{"compound": "Ag2In2GeO6", "space_group": "C2/m", "method": "LDA", "mean electron mass [m_e]": 0.40}